amorphous InGaZnO4 of low density (5.24 g/cm³), O atom (bonded to 2 Ga and 1 Zn; 3.54 Å from the defect) at an O vacancy holding one H (charge -1; as H on metal; the missing O was bonded to 1 In and 2 Zn; nearest metals Zn at 1.9 Å, In at 2.4 Å, Zn at 2.8 Å, Ga at 3.2 Å and Ga at 3.4 Å) by LAK on r2SCAN geometries (remark: such values missed their lab check; a learned potential made the glass; metals trap two of the electrons, and in HSE06 such forms are almost never as stable as charge +1) => ¹⁷O quadrupole coupling constant (C_Q) 4.95 MHz
fluorinated α-Al2O3(0001), with 5.1 terminal F and 5.1 bridging F per nm², surface Al atom (bonded to 2 F and 2 O; 1.6 Å below the surface's top heavy atom; one of 7 alike) by HSE06 ΔSCF on r2SCAN+rVV10 geometries (remark: its lab check passed, but had no case like this; its calibration, in a metal, may not carry over) => Al 2p3/2 photoelectron peak position on a vacuum-referenced binding-energy scale calibrated with one experimental line 82.86 eV
beta-trisilicon tetranitride in P6₃/m, P dopant on a N site (P_{N}), at the N site with 3 Si neighbors (average distance 1.74 Å), spin moment 1 μB in the +1 charge state and 0 μB in the 0 charge state, with the +1 charge state in a metastable structure by r²SCAN (remark: one charge is never the lowest (negative U); one vibration describes it poorly; from an extrapolated curve; such values missed their lab check) => S (q = +1, from the q = 0 geometry) 29
α-cristobalite SiO₂(101) terminated by 4.9 non-geminal single silanol groups per nm², reaction O-SiPh(OMe)2* + H2O → O-Si(OH)(OMe)2* + C6H6 (co-reactant's ligand exchange; following O-H* + SiPh(OMe)3 → O-SiPh(OMe)2* + MeOH; the grafted Si is bonded to one O of the surface), A = 1.63 nm² per surface cell by transition-state theory on ωB97M-V//r2SCAN+rVV10 (remark: r2SCAN+rVV10 missed its lab check on barriers) => log10 of the rate coefficient in s⁻¹ for crossing the barrier out of the adsorbed state at 300 °C -6.6, log10 of the rate coefficient in s⁻¹ for crossing the barrier out of the adsorbed state at 400 °C -3.7
CrF₃ + F channel of gas-phase CrF₄ dissociation by PBE0-D3(BJ)//ωB97X-D3(BJ) (remark: not checked against measurements) => D_0 3.67 eV
structurally amorphous ZrAl, melt-quenched, static structure by r2SCAN + Kubo-Greenwood on PBEsol geometries (remark: this method missed its lab check on glasses; a learned potential made the glass) => zero-temperature resistivity 192 μΩ·cm
gaseous SbO2, name: antimony dioxide by ωB97M-V//ωB97X-D3(BJ) (remark: not checked against measurements) => ionization energy without geometry relaxation 10.31 eV, vertical electron affinity 3.20 eV, adiabatic electron affinity 3.47 eV, vertical detachment energy of the anion 3.58 eV
am-Ga₂O₃, Ga atom (neighbours O at 1.90, 1.94, 1.95, 1.97 and 1.98 Å; nearest metal Ga at 2.76 Å; 4.47 Å from the defect) at an O vacancy (charge +1; the missing O was bonded to 3 Ga; nearest metals Ga at 1.9 Å, Ga at 2.3 Å, Ga at 2.9 Å, Ga at 3.2 Å and Ga at 3.5 Å) by HSE06 on r2SCAN geometries (remark: not checked against measurements; a learned potential made the glass; this method's Ga and In couplings were 30 to 70% too small in two measured radicals; the isotropic part lacks core polarization; this form is never the stable one in HSE06) => a_iso for ⁶⁹Ga 20.1 MHz, smallest-magnitude principal component of the ⁶⁹Ga HFC tensor 19.5 MHz, principal value of A(⁶⁹Ga) with the second-largest magnitude 19.8 MHz, ⁶⁹Ga hyperfine tensor eigenvalue of greatest magnitude 20.9 MHz
interstitial O₂ in amorphous In-Zn-O (In:Zn = 5:1), charge -2, as a peroxide ion, with O bonded to In at 2.34 Å, In at 2.37 Å, In at 2.38 Å, and O bonded to In at 2.23 Å by r²SCAN (remark: a learned potential made the glass) => d_O–O 1.488 Å, highest defect-mode frequency in the harmonic, fixed-host approximation 843 1/cm, avg. Bader charge per atom of that O -0.72 e
polar Pca2₁ Hf₀.₅Zr₀.₅O₂ containing Ba on 3.12% of cation sites together with compensating O-site vacancies on 1.56% of O sites, (111)-oriented film at +3% biaxial strain, single Zr₁₆Hf₁₅BaO₆₃ special quasirandom structure by r²SCAN (remark: not checked against measurements) => average clamped static dielectric constant 30.5, out-of-plane static dielectric constant at fixed strain 27.7, tr(ε_∞)/3 4.80, static dielectric constant for E ∥ a (long axis), clamped cell 22.3, κ along b (static, fixed strain) 31.8, ε_cc(0) at fixed strain, c being the polar axis 37.3
Li2AuSb in F-43m, r2SCAN structure by HSE06 (remark: its Fermi surface is small, so slight doping could change this greatly; the lattice has imaginary phonons at 295 K in one or more functionals) => average carrier speed at the Fermi level 4.21 ×10⁵ m/s
gaseous Ta(NtBu)(NEtMe)3, name: (tert-butylimido)tris(ethylmethylamido)tantalum (TBTEMT) by r2SCAN-D4//ωB97X-D3(BJ) (remark: not checked against measurements; the ion is at best metastable) => adiabatic electron affinity -0.35 eV, vertical detachment energy of the anion 0.54 eV